| Crystal | Symmetry | System | experiment | Functional | Result |
|---|---|---|---|---|---|
| Al<sub>2</sub>GaPAs<sub>2</sub> | I-4m2 | - | - | SCAN | calculated smallest direct gap 1.737 eV |
| HgPtCl6 | C2/m | -3% uniaxial strain along [001] | - | vdW-DF | calculated smallest direct gap 1.038 eV |
| tellurium(VI) oxide | R-3c | - | - | MN12-SX | calculated smallest direct gap 3.254 eV |
| Na<sub>3</sub>HF<sub>2</sub> | Immm | -1.6% [001] uniaxial strain | - | N12-SX | calculated smallest direct gap 7.090 eV |
| Zn<sub>2</sub>Pb<sub>2</sub>Se<sub>3</sub>Te | R3m | - | - | HSE06 | calculated smallest direct gap 1.697 eV; directional harmonic mean hole mass ⟨1/m<sub>h</sub>*⟩⁻¹ 0.569 m_e |
| anhydrite (anhydrous calcium sulfate) | - | +1.6% axial strain along [100] at fixed cross-section | - | LC-ωPBE | calculated smallest direct gap 14.29 eV |
| Mg3HgTe4 | P-43m | at 2 GPa | - | B1WC | calculated smallest direct gap 2.133 eV |
| MgCdS2 | R3m | at 3 GPa | - | HSE12 | calculated smallest direct gap 3.435 eV |
| Cd<sub>3</sub>Mg<sub>3</sub>SeTe<sub>5</sub> | P3m1 | - | - | HSE12 | calculated smallest direct gap 2.318 eV |
| CuPN<sub>2</sub> | I-42d | - | - | HSE06 | calculated smallest direct gap 3.756 eV |
| Ga<sub>2</sub>PAs | P3m1 | ε<sub>biax</sub> = +1% in the (0001) plane, all other strains zero | GaP0.5As0.5 (alloy, F-43m): smallest direct gap 2.04 eV (polycrystal, 1e+17 carriers per cm³, 300 K, electroreflectance) | HSE06 | calculated smallest direct gap 1.552 eV |
| AlSbF<sub>6</sub> | C2/m | - | - | r2SCAN50 | calculated smallest direct gap 9.098 eV |
| BeZn2CdSe4 | P-42m | on the lattice of BeZn2CdS4 | - | HSE06 | calculated smallest direct gap 3.067 eV |
| orthorhombic lanthanum orthotantalate | - | - | - | HSE06 | calculated smallest direct gap 5.180 eV |
| double perovskite Ba2ScNbO6 | Fm-3m | at 16 GPa | - | HSE06 | calculated smallest direct gap 4.386 eV |
| Cd<sub>3</sub>MgO<sub>4</sub> | P-43m | - | - | LDA (VWN) | calculated smallest direct gap 0.405 eV |